Computed values

- ScGa3Se4Te2 (C2, #5): DFT-PBEsol mean distance from Sc to its 6 nearest neighbours 2.738 Å, mean distance from Ga to its 6 nearest neighbours 2.697 Å